DFT-r2SCAN gives C2 Sb1 Sn1 Zr4 in #187 (at 6 GPa) a ΔV/V of -3.929 %.
r2SCAN+D3(BJ) gives C7H10O5 in P1 (at 4 GPa) (remark: doubtful) a ΔV/V of -16.50 %.
DFT-PBEsol predicts that Y3AlO6 in R3 (at 12 GPa) has a ΔV/V of -7.176 %.
HSE06+D3 gives C4F6 in R-3m (at 4.5 GPa) a ΔV/V of -20.77 %.
DFT-PBEsol gives Fe1 Ni4 Pd1 Pt2 in #115 (at 6 GPa) a ΔV/V of -2.443 %.
DFT-r2SCAN predicts that Ge1 Pb4 Sn1 in #164 (at 1 GPa) has a ΔV/V of -2.677 %.
DFT-PBEsol predicts that O4 Ti1 Zr1 in #109 (at 12 GPa) has a ΔV/V of -4.950 %.
DFT-PBEsol predicts that O2 Ti1 in #194 (at 8 GPa) has a ΔV/V of -6.984 %.
DFT-r2SCAN predicts that In2 Pd4 Zr3 in #164 (at 9 GPa) has a ΔV/V of -5.708 %.
DFT-PBEsol gives Ti2CoAl5 in P4/mmm (at 4.5 GPa) a ΔV/V of -3.329 %.
DFT-r2SCAN gives C1 Co2 Sc1 in #180 (at 2.5 GPa) a ΔV/V of -1.173 %.
r2SCAN+rVV10 gives Pb2 S5 Se3 W2 in #156 (at 1.5 GPa) a ΔV/V of -3.793 %.